First-principles data

crystal  space group  system  method  remark  result
Si  P6₃/mmc, No. 194  interstitial Cu at the I3 (T2) stacking fault on (0001), charge state +1  r²SCAN (VASP)  -  Bader charge of Cu at the lowest-energy site in or adjacent to the fault 0.2 e; d_min(Cu–Si) at the lowest-energy site in or beside the fault 2.411 Å; copper Bader net charge away from the fault (bulk-like site) -0.1 e; smallest copper–silicon separation well away from the fault 2.345 Å
Cu(111) (clean surface)  -  surface Cu atom (bonded to 9 Cu, and to Cl and P of the adsorbate; 0.2 Å above the adsorbate-free surface's top heavy atom) beside reacted PCl3 (split into P (on Cu) and 3 × Cl (on Cu)), adsorbed at a surface density of 1.14 × 10¹⁴ per cm²  r²SCAN on r²SCAN+rVV10 geometries  other products may be lower  Bader charge on Cu in the ground state 0.24 e; Cu Bader charge (core-hole state, incl. hole charge) 0.74 e
IrO₂  P4₂/mnm, No. 136  vacancy-assisted Cu migration, Ir-site substitutional–vacancy pair, vacancy also on the Ir site  r²SCAN  a structure wasn't relaxed in its final electronic state  Bader charge of Cu in the lowest-energy configuration 1.36 e; magnetic moment of the copper atom in the minimum-energy configuration 0.75 μ_B; defect relaxation volume in the ground state -5.2 Å³; shortest Cu–O interatomic distance in the most stable configuration 1.94 Å
excess Cu atom in non-crystalline Hf₂Si₂O₅N₂  -  q = 0, average of the lowest-energy sites of the cells  r²SCAN  a learned potential made the glass; charge or spin leaves the guest in some cells  net Bader charge of Cu 0.45 e; total magnetisation 1 μ_B
one Cu atom on free-standing monolayer h-BN with a four-atom hole (one N and its three neighbours) whose 6 rim atoms each carry one H  -  where it lands  r²SCAN+rVV10  -  net Bader charge of Cu 0.01 e; Hirshfeld spin population of Cu, N↑ − N↓ 0.76 μ_B; total magnetisation 1 μ_B; nearest-neighbour Cu–N distance 2.12 Å; nearest-neighbour Cu–B distance 2.37 Å
excess Cu atom in non-crystalline GeSe₂  -  q = -1, average of the lowest-energy sites of the cells  r²SCAN  a learned potential made the glass; the guest binds to a flaw of the glass in some cells  net Bader charge of Cu 0.39 e; total magnetisation 0 μ_B
Cu2O  Pn-3m  vacancy of O, charge 0  r²SCAN  the vacancy's electrons may be shared out unevenly  Cu Bader charge averaged over 4 atoms located 1.5 Å from the center of the defect 0.24 e; O Bader charge averaged over 4 atoms located 3.4 Å from the center of the defect -1.11 e; Cu Bader charge averaged over 8 atoms located 3.5 Å from the center of the defect 0.56 e
excess Cu atom in non-crystalline TeO₂  -  q = +1, average of the lowest-energy sites of the cells  r²SCAN  a learned potential made the glass  net Bader charge of Cu 0.75 e; total magnetisation 0 μ_B